First-principles data

* BaCa2Sn in Cmcm, (0 0 1)-oriented surface, 18.0 Å film: DFT-HSE06 work function Φ 2.41 eV
* Au8AgZn6 in R-3, (10-11)-oriented surface, 11.9 Å film: DFT-r2SCAN (remark: doubtful: the cells may differ in a second way, such as a distortion that only some of them made, so their differences needn't come from the stated change) work function Φ 4.41 eV